First-principles data

orthorhombic Sr-Pd-Sn compound SrPdSn6 (Amm2) by r2SCAN meta-GGA => average Bader volume of Sr 20.5 Å3, average Bader volume of Pd 21.6 Å3, average Bader volume of Sn 28.8 Å3
MgZn2-type HfAl2 by r2SCAN meta-GGA => reflectance at a wavelength of 450 nm 56 %, reflectance at a wavelength of 550 nm 56 %, reflectance at a wavelength of 633 nm 55 %, reflectance at a wavelength of 650 nm 55 %
monoclinic lanthanum ruthenium carbide La8Ru2C (C2/m) by r2SCAN meta-GGA => total magnetic moment per atom 0.0 Bohr magnetons per atom
trigonal bismuth tin selenide BiSnSe (P3m1) by r2SCAN+rVV10 => average Bader volume of Bi 33.4 Å3, average Bader volume of Sn 25.5 Å3, average Bader volume of Se 31.6 Å3
RbZnIF2 (Cmcm) by r2SCAN+rVV10 => magnitude of the Zn quadrupole coupling constant 8.81 MHz, highest-frequency Zn NQR line 2.47 MHz, V_zz(I) 35.3 ×10²¹ V/m², η_Q(I) 0.01, magnitude of the I quadrupole coupling constant 587 MHz, highest-frequency I NQR line 176 MHz
tetragonal Ba-Mg-Ag compound Ba4Mg3Ag (P4/mmm) by r2SCAN meta-GGA => interband part of Im ε(ω) at a photon energy of 0.5 eV 38, interband part of Im ε(ω) at a photon energy of 0.75 eV 29, interband part of Im ε(ω) at a photon energy of 1 eV 16, interband part of Im ε(ω) at a photon energy of 1.25 eV 9.4, interband part of Im ε(ω) at a photon energy of 1.5 eV 6.8, interband part of Im ε(ω) at a photon energy of 2 eV 11
CsWH2F8 (P-1) by r2SCAN+U => formation enthalpy -2.5 eV atom⁻¹
hexagonal barium platinum antimonide BaPtSb (P63/mmc) by r2SCAN+rVV10 => interband part of Im ε(ω) at a photon energy of 0.5 eV 1.7, interband part of Im ε(ω) at a photon energy of 0.75 eV 4.1, interband part of Im ε(ω) at a photon energy of 1 eV 9.4, interband part of Im ε(ω) at a photon energy of 1.25 eV 25, interband part of Im ε(ω) at a photon energy of 1.5 eV 17, interband part of Im ε(ω) at a photon energy of 2 eV 6.3
PtAu6Zn10 (P-31m) by r2SCAN meta-GGA => partial DOS of Pt 5d states at E_F per eV and Pt atom 0.20, partial DOS of Au 5d states at E_F per eV and Au atom 0.046, partial DOS of Zn 3d states at E_F per eV and Zn atom 0.005
tetragonal La-Gd-In compound LaGdIn6 (P4/mmm) by r2SCAN meta-GGA => electronic density of states at the Fermi level N(E_F) 0.52 per eV per atom
cubic Sr-Ca compound Sr7Ca (Fm-3m) by r2SCAN meta-GGA => V_zz(Ca) 0.00 ×10²¹ V/m²
tetragonal potassium chromium iodide K2CrI4 (I4/mmm) by r2SCAN+U+rVV10 => charge-current spin polarization P_j 100 %
Hf3Pt12Ga (P4/mmm) by r2SCAN meta-GGA => abs. cross section per particle volume (small sphere in water, 400–700 nm) 7.9 μm²/μm³, abs. cross section per particle volume (small sphere in water, 700–1350 nm) 2.1 μm²/μm³
tetragonal Sr-Rh-Cu compound SrRh2Cu4 (I4/mmm) by r2SCAN meta-GGA => CIE L* 79, a* 1, b* coordinate in CIELAB colour space 2, chroma (C*_ab) 2
LiScI4 (C2/m) by HSE06 hybrid DFT => calculated direct band gap 2.56 eV, calculated E_g^SOC 2.20 eV, calculated E_g^dir (with SOC) 2.20 eV
tetragonal magnesium rhodium gallium boride Mg2Rh5GaB2 (P4/mbm) by r2SCAN meta-GGA => closest Rh–B contact distance 2.14 Å, closest Rh–Ga contact distance 2.57 Å, closest Mg–B contact distance 2.61 Å
monoclinic C14H8O4 (P21/c) by r2SCAN+rVV10 => 2p orbital population per C atom (occupied states) 2.6, carbon 2p band centre (filled states only, valence band top at zero) -4.93 eV, 1s orbital population per H atom (occupied states) 0.6, hydrogen 1s band centre (filled states only, valence band top at zero) -5.99 eV, 2p orbital population per O atom (occupied states) 4.6, oxygen 2p band centre (filled states only, valence band top at zero) -4.10 eV
triclinic C16H24N2NiO10S2 (P-1) by r2SCAN+rVV10 => average Bader charge of N -0.70 e, average Bader charge of H 0.27 e, average Bader charge of Ni 1.36 e, average Bader charge of C 0.29 e, average Bader charge of O -1.14 e, average Bader charge of S 0.22 e
monoclinic La-Au compound La3Au2 (C2/m) by r2SCAN meta-GGA => formation enthalpy -0.7 eV atom⁻¹
monoclinic Ba-Sr-Pt compound BaSrPt (C2/m) by r2SCAN+rVV10 (remark: metallic, and in good metals electrons carry most of the heat) => B/G 2.46, speed of sound (longitudinal) 2.24 km/s, transverse elastic wave velocity v_t 1.15 km/s, Debye velocity 1.29 km/s, Debye temperature 111 K, minimum lattice thermal conductivity κ_min 0.21 W/(m K)
tetragonal Ti-Cu-Al compound Ti12CuAl3 (P4/mmm) by r2SCAN meta-GGA => largest sphere-integrated spin magnetisation 0.87 Bohr magnetons
monoclinic Sc6P2Te3S (C2/m) by r2SCAN meta-GGA => abs. cross section per particle volume (small sphere in water, 400–700 nm) 15 μm²/μm³, abs. cross section per particle volume (small sphere in water, 700–1350 nm) 11 μm²/μm³
tetragonal Nb-W-Mn compound Nb4WMn5 (P4/mmm) by r2SCAN meta-GGA => 4d orbital population per Nb atom (occupied states) 4.3, Nb 4d-band center vs. E_F (occupied states) -3.00 eV, 5d orbital population per W atom (occupied states) 4.9, W 5d-band center vs. E_F (occupied states) -3.62 eV, 3d orbital population per Mn atom (occupied states) 5.9, Mn 3d-band center vs. E_F (occupied states) -2.22 eV
Mn6O5F7 (Amm2) by r2SCAN+U => G 42.1 GPa, Young's modulus 114 GPa, Poisson coefficient 0.35, ρ_calc 4.38 g/cc, incompressibility K 115 GPa, universal anisotropy factor A_U 5.3